Calculated properties

[RPBE on r²SCAN geometries] aluminium nitride in P6_3mc, aluminum recoil atom, one trajectory in a 192-atom wurtzite supercell at 0 K, primary knock-on atom bound to 4 N and given 97.2 eV of kinetic energy, impulse approx. 3° from [10-10] and 59° from aiming at a bonded neighbour, launch line offset 0.5 Å from the N atom 3.6 Å ahead (remark: not checked against measurements): potential energy over the perfect crystal's (at the trajectory's highest frame) = 65.78 eV
[r2SCAN meta-GGA] tungsten(IV) sulfide, sulfur recoil atom, 2H stacking, 3 W nearest neighbours, 0 K, 150-atom cell with r2SCAN+rVV10 lattice parameters, initial velocity roughly 3° from [0001], at 47° to a bond, line of flight passing 0.2 Å from the S atom 3.1 Å ahead, individual trajectory for a 35.7 eV recoil (remark: not checked against measurements; may be off, as a trajectory didn't conserve energy well): potential energy over the perfect crystal's (at the trajectory's highest frame) = 29.48 eV
[r²SCAN molecular dynamics] diantimony tritelluride, antimony recoil atom, tetradymite structure, 6-fold coordinated by Te, 140-atom supercell at 0 K, r2SCAN+rVV10 lattice constants, recoil ~3° from [0001] and 53° from a bond direction, impact parameter 2.2 Å with the Te atom 4.8 Å ahead, single trajectory at 4.38 eV recoil energy: potential energy over the perfect crystal's (at 8.04 fs) = 0.09 eV, potential energy over the perfect crystal's (at 11.76 fs) = 0.20 eV, potential energy over the perfect crystal's (at 16.13 fs) = 0.37 eV, potential energy over the perfect crystal's (at 25.19 fs) = 0.84 eV, potential energy over the perfect crystal's (at 35.01 fs) = 1.40 eV, potential energy over the perfect crystal's (at 52.52 fs) = 1.95 eV
[r²SCAN molecular dynamics] InGaAs2, recoiling As atom, CuAu-ordered zinc blende structure, bonded to 2 Ga and 2 In, 144-atom cell at 0 K, kicked about 3° off [111], 70° from pointing at a bonded neighbour, on a line that passes 2.2 Å from the As atom 3.3 Å ahead, one trajectory after a recoil of 9.95 eV: potential energy over the perfect crystal's (at 60.95 fs) = 7.20 eV, potential energy over the perfect crystal's (at 90.76 fs) = 8.29 eV, potential energy over the perfect crystal's (at 135.76 fs) = 7.91 eV, potential energy over the perfect crystal's (at 203.26 fs) = 8.78 eV, potential energy over the perfect crystal's (at 300.76 fs) = 7.92 eV
[r²SCAN molecular dynamics] moly disulfide, molybdenum recoil atom, 2H polytype (6 S neighbours), 150-atom box at 0 K on the r2SCAN+rVV10 lattice, knock-on aimed ~3° off one bond and away from its partner, 42° from head-on at a bonded neighbour, 47° from the c axis, clearing the S atom 3.8 Å ahead by 1.3 Å, single 27.1 eV knock-on run: potential energy over the perfect crystal's (at 70.64 fs) = 19.22 eV, potential energy over the perfect crystal's (at 102.08 fs) = 16.14 eV, potential energy over the perfect crystal's (at 153.01 fs) = 20.20 eV, potential energy over the perfect crystal's (at 230.19 fs) = 17.99 eV, potential energy over the perfect crystal's (at 340.29 fs) = 16.52 eV, potential energy over the perfect crystal's (at 509.79 fs) = 14.66 eV
[r2SCAN meta-GGA] indium gallium zinc oxide, oxygen recoil atom, layered Ga/Zn-ordered phase, axes b < a < c, first shell 2 Ga and 2 Zn, N = 182, 0 K, initial velocity along [0.08 1 0.03], 40° from the nearest neighbour bond, O atom 3.2 Å along the track at 0.6 Å impact parameter, one trajectory, recoil energy 17.2 eV (remark: not checked against measurements; may be off, as a trajectory didn't conserve energy well; may depend on the k-points and the cell's size): potential energy over the perfect crystal's (at the trajectory's highest frame) = 13.08 eV
[r2SCAN meta-GGA] AlAs in F-43m, recoiling As atom, bonded to 4 Al, 144-atom cell at 0 K, kicked along [0.32 -0.48 1], 26° from pointing at a bonded neighbour, on a line that passes 1.1 Å from the Al atom 2.2 Å ahead, one trajectory after a recoil of 18.8 eV (remark: not checked against measurements): potential energy over the perfect crystal's (at the trajectory's highest frame) = 15.75 eV
[r²SCAN molecular dynamics] gallium(III) antimonide in F-43m, antimony recoil atom, PKA bonded to 4 Ga, 144-atom supercell, T = 0 K, recoil about 3° off [-1-1-1] and 3° from the direction to a bonded neighbor, impact parameter 0.1 Å with the Ga atom 2.6 Å ahead, single trajectory at a PKA energy of 8.29 eV: potential energy over the perfect crystal's (at 8.04 fs) = 0.49 eV, potential energy over the perfect crystal's (at 11.25 fs) = 1.02 eV, potential energy over the perfect crystal's (at 18.1 fs) = 2.70 eV, potential energy over the perfect crystal's (at 26.53 fs) = 4.18 eV, potential energy over the perfect crystal's (at 35.44 fs) = 3.43 eV, potential energy over the perfect crystal's (at 50.74 fs) = 2.53 eV